{"compound": "Sb2FeNiS2", "space_group": "Pm", "system": "on the lattice of Nb2FeNiS2", "method": "GGA-PBEsol", "remark": "doubtful", "theoretical energy band gap [eV]": 0.00}
{"compound": "Nd3CoB5P2", "space_group": "Cmcm", "method": "GGA-PBE", "mean atomic volume [A^3/atom]": 14.0}
{"compound": "Ta2Nb3C5", "space_group": "P-6m2", "method": "PET-OMat-S (machine-learned potential)", "Voigt–Reuss–Hill shear modulus [GPa]": 98.48, "isotropic Young's modulus in the Voigt–Reuss–Hill (VRH) scheme [GPa]": 263.5, "elastic constant C11 [GPa]": 433.1, "elastic constant C12 [GPa]": 179.4, "elastic constant C13 [GPa]": 157.4, "elastic constant C33 [GPa]": 602.0}
{"compound": "WSeS", "space_group": "Cm", "system": "+1% biaxial strain in the (001) plane", "method": "PBE+D3(BJ)", "longest S–neighbour distance in the first coordination sphere [Å]": 2.416, "strain along the (001) plane normal [%]": -0.532}
{"compound": "Cu2Cd", "space_group": "P63/mmc", "system": "-2% [11-20] uniaxial strain", "method": "PET-OMat-S (machine-learned potential)", "mean atomic volume [A^3/atom]": 14.7}
{"compound": "Ga3AlP2As2", "space_group": "Pm", "system": "ε_biax = -1.6% in the (001) plane", "method": "GFN1-xTB (tight binding)", "mean atomic volume [A^3/atom]": 22.2}
{"compound": "AlB2-type TaB2", "space_group": "P6/mmm", "measured": "Debye temperature = 545 K", "method": "r²SCAN", "Debye temperature from elastic constants [K]": 650.0}
{"compound": "ScGaAl2P4", "space_group": "P4/mmm", "system": "ε_biax = +2% in the (001) plane", "method": "MS2", "density of states N(E) averaged over approximately EF ± 0.2 eV [states/eV per atom]": 0.264}
{"compound": "cubic BaTiO3", "space_group": "Pm-3m", "measured": "BaTiO3 (phase not stated): electron mass = 10 m_e (smallest effective mass, slightly oxygen-deficient)", "method": "GGA-PBEsol", "effective mass of electrons [m_0]": 0.57}
{"compound": "Hf2ZrNbO8", "space_group": "Pmm2", "method": "revTPSS", "remark": "doubtful", "density of states N(E) averaged over approximately EF ± 0.4 eV [states/eV per atom]": 0.254}
{"compound": "CaBaSn2O6", "space_group": "P4/mmm", "system": "fixed CaPbSn2O6 cell", "method": "r²SCAN", "effective mass of electrons [m_0]": 0.23}
{"compound": "B2 TiFe", "system": "ε_biax = +2.4% in the (001) plane", "measured": "unstrained TiFe (CsCl type, Pm-3m): band gap = 0 eV (a metal, no gap)", "method": "GGA-PBE", "theoretical energy band gap [eV]": 0.00}
{"compound": "ScVSi2", "space_group": "Pmma", "system": "at 5 gigapascals", "method": "GGA-PBE", "mean atomic volume [A^3/atom]": 14.7}
{"compound": "TiIrSe4", "space_group": "P2/m", "method": "LDA", "density of states N(E) averaged over approximately EF ± 0.2 eV [states/eV per atom]": 0.544}
{"compound": "CdAlGaS4", "space_group": "I-4", "system": "ε_biax = -2% in the (110) plane", "method": "mBJ", "mh* (harmonic average over directions) [m_0]": 0.704}
{"compound": "cubic perovskite BiAlO3", "method": "GGA-PBE", "remark": "doubtful: it includes the strain energy of another functional's geometry", "relative energy E_rel (reference: R3c structure) [meV per atom]": 68.24}